Simulation summary

I-42m Ag2BaGeS4(001) on P21/c ZrO2(11-1) | r²SCAN+rVV10 | work of separation 0.53 J/m² | shortest distance across 2.34 Å | interface dipole 0.04 eV
cubic MgAu (111) with a hexagonal WB2 (0001) overlayer | r²SCAN+rVV10 | work of separation 3.03 J/m² | shortest distance across 2.69 Å | contact potential 0.54 eV
orthorhombic AuSn4 (001) with a tetragonal Nb3B2 (100) overlayer | r²SCAN+rVV10 | work of separation 2.83 J/m² | shortest distance across 2.51 Å | contact potential -0.40 eV
tetragonal BaHCl (001) with a hexagonal NdGa2 (10-12) overlayer | r²SCAN+rVV10 (remark: this method failed a lab check: work of separation) | work of separation 0.61 J/m²
tetragonal Nb5Se4 (100) with a cubic CoSi (110) overlayer | r²SCAN+rVV10 | work of separation 0.87 J/m² | shortest distance across 2.27 Å | contact potential 0.96 eV
cubic BaSnO3 (100) with a tetragonal WSi2 (001) overlayer | r²SCAN+rVV10 (remark: this method failed a lab check: work of separation) | work of separation 2.42 J/m²
orthorhombic SrV2O6 (101) with a monoclinic HfS3 (001) overlayer | r²SCAN+rVV10 | work of separation 0.40 J/m² | shortest distance across 2.97 Å | interface dipole -0.27 eV
cubic CdTe (110) with a cubic InSb (110) overlayer | r²SCAN+rVV10 | work of separation 0.89 J/m² | shortest distance across 2.78 Å | interface dipole -0.12 eV
orthorhombic Sr3Sn2O7 (100) with a cubic YZn (100) overlayer | r²SCAN+rVV10 (remark: this method failed a lab check: work of separation) | work of separation 1.42 J/m²
tetragonal CuInS2 (101) with a rhombohedral Al2O3 (01-12) overlayer | r²SCAN+rVV10 | work of separation 0.67 J/m² | shortest distance across 2.15 Å | interface dipole -1.02 eV
monoclinic As2Te3 (100) with a cubic LaMg (100) overlayer | r²SCAN+rVV10 (remark: this method failed a lab check: work of separation) | work of separation 3.12 J/m²
rhombohedral MoS2 (0001) with a W (110) [Im-3m] overlayer | r²SCAN+rVV10 (remark: this method failed a lab check: work of separation) | work of separation 1.59 J/m²
cubic Li2O (111) with a tetragonal IrO2 (101) overlayer | r²SCAN+rVV10 (remark: this method failed a lab check: work of separation) | work of separation 1.29 J/m²
P-3m1 PtSe2(0001) on F-43m GaAs(110) | r²SCAN+rVV10 (remark: this method failed a lab check: work of separation) | work of separation 0.26 J/m²
monoclinic Ga2O3 (100) with a rhombohedral BaB2O4 (11-20) overlayer | r²SCAN+rVV10 | work of separation 0.71 J/m² | shortest distance across 1.90 Å | interface dipole -1.31 eV
tetragonal GeO2 (100) with a monoclinic In2Ge2O7 (010) overlayer | r²SCAN+rVV10 | work of separation 0.68 J/m² | shortest distance across 1.82 Å | interface dipole -0.93 eV
C2/m As2Te3(100) on P21/m HfSe3(001) | r²SCAN+rVV10 | work of separation 0.22 J/m² | shortest distance across 3.62 Å | interface dipole 0.01 eV
Pc Ag2ZnSiS4(010) on I-42d CuInS2(101) | r²SCAN+rVV10 | work of separation 0.57 J/m² | shortest distance across 2.30 Å | interface dipole -0.37 eV
orthorhombic FeP2 (010) with a rhombohedral Ga2O3 (01-12) overlayer | r²SCAN+rVV10 | work of separation 1.57 J/m² | shortest distance across 2.22 Å | interface dipole -0.39 eV
orthorhombic BeSiN2 (100) with an orthorhombic PbZrO3 (011) overlayer | r²SCAN+rVV10 | work of separation 2.05 J/m² | shortest distance across 1.64 Å | interface dipole -0.95 eV
interface between Be (0001) and Cu2O (111) (cuprite structure) | r²SCAN+rVV10 (remark: this method failed its lab check) | work of separation 2.84 J/m² | work of adhesion (at most twice the metal's surface energy) 2.84 J/m² | contact angle 65 degrees
rhombohedral BaTiO3 (11-20) with an orthorhombic SiS2 (110) overlayer | r²SCAN+rVV10 | work of separation 0.29 J/m² | shortest distance across 3.01 Å | interface dipole -0.46 eV
P-3m1 La2O3(0001) on P4/nmm AgLaOS(001) | r²SCAN+rVV10 | work of separation 0.79 J/m² | shortest distance across 2.25 Å | interface dipole -0.68 eV
tetragonal AlInP2 (100) [zincblende (110)] with a cubic CaF2 (110) overlayer | r²SCAN+rVV10 | work of separation 1.30 J/m² | shortest distance across 1.80 Å | interface dipole -2.55 eV
Pm-3m Pd3Sn(111) on Fm-3m LaS(100) | r²SCAN+rVV10 | work of separation 1.90 J/m² | shortest distance across 2.72 Å | contact potential 2.71 eV
interface between Ag (001) and GaPO4 (01−12) (berlinite structure) | r²SCAN+rVV10 (remark: this method failed a lab check: a work of adhesion's change between two substrates) | work of separation 0.73 J/m² | work of adhesion (at most twice the metal's surface energy) 0.73 J/m² | contact angle 116 degrees
P42/mnm TiO2(100) on I-42d CaGeN2(110) | r²SCAN+rVV10 | work of separation 1.55 J/m² | shortest distance across 1.81 Å | interface dipole 1.22 eV
interface between Ni (111) and Ti-terminated PbTiO3 (100) (tetragonal perovskite structure) | r²SCAN+rVV10 (remark: this method failed a lab check: a work of adhesion's change between two substrates) | work of separation 1.71 J/m² | work of adhesion (at most twice the metal's surface energy) 1.71 J/m² | contact angle 108 degrees
cubic Mg2GeO4 (110) with a hexagonal MnBi (10-10) overlayer | r²SCAN+rVV10 (remark: this method failed a lab check: work of separation) | work of separation 1.31 J/m²
rhombohedral MgTiO3 (01-12) with an orthorhombic MgNb2O6 (100) overlayer | r²SCAN+rVV10 | work of separation 1.67 J/m² | shortest distance across 1.93 Å | interface dipole -1.28 eV
Ti(0001) on MoSi-ended Mo3Si(001) (A15 structure) | r²SCAN+rVV10 (remark: this method failed its lab check) | work of separation 4.71 J/m² | work of adhesion (at most twice the metal's surface energy) 4.71 J/m² | contact angle 16 degrees
Pm-3n V3Ge(100) on Pm-3m TiRu(100) | r²SCAN+rVV10 | work of separation 4.73 J/m² | shortest distance across 2.37 Å | contact potential -0.11 eV